Q: What does B3LYP-D4/C-PCM give for the second transition state for cleavage of the Al–As bond in the AlAs cluster model AlCl₂(H₂O)-AsH₂ by OH⁻ in water (3 further explicit waters, etchant at 1 mol/L, hydrolysis; at this point: H transfer)?
A: The r(Al–As_leaving) is 4.304 Å and the absolute value of the imaginary frequency is 763 cm⁻¹.

Task: estimate the B3LYP-D4/C-PCM result for the second transition state in the aqueous cleavage of the Al-As bond of AlCl2(H2O)-AsH2 (a cluster model of AlAs) by HCl (3 further explicit waters, etchant at 1 mol/L, its parts already together, a path on which the metal first binds the new group; at this point: Al-Cl forms).
Answer: r(Al–As_leaving) 2.623 Å, absolute value of the imaginary frequency 71 cm⁻¹, internuclear distance of the nascent Al–Cl bond 3.113 Å and attack angle relative to the bond to the leaving group 78 deg